First-principles data

Calculations on strontium aluminum iron oxide (Sr6AlFeO2) (Fm-3m, #225) (-1.5% uniaxial strain along [111], other dimensions held) with BEEF-vdW yield a density of states within about 0.2 eV of the Fermi level of 0.985 states/eV per atom, a spin polarisation near the Fermi level of -87.57 % and a largest spin moment on one atom of 2.803 μB.

Calculations on Zr6C2N (P-31m, #162) with HSE12s yield a density of states within about 0.2 eV of the Fermi level of 0.689 states/eV per atom.

With r²SCAN, we obtain for Y4Au3Li intermetallic (P4/mmm, #123) (-2.4% biaxial strain in the (001) plane) a density of states within about 0.2 eV of the Fermi level of 0.578 states/eV per atom, an energy relative to the unstrained cell of 10.57 meV/atom and a mean in-plane stress, positive in tension of -3.013 GPa.

Calculations on Nb5VMo2 intermetallic (C2, #5) (-3% uniaxial strain along [100]) with PBEsol yield a density of states within about 0.2 eV of the Fermi level of 0.973 states/eV per atom, an energy relative to the unstrained cell of 5.493 meV/atom and a uniaxial stress, positive in tension of -4.387 GPa.